Computed values

* Li2SrCaN2 (P2_1/m, monoclinic), element: Li, temperature: 600, vacancies: 2: PET-MAD corrected by r2SCAN, by classical dynamics log₁₀ of the 600 K Li ionic conductivity σ (Li vacancy fraction 2%, may be an upper limit) 0.26 log₁₀ of S/cm, activation energy for Li diffusion with 2% Li vacancies from MD with a DFT-corrected potential 0.00 eV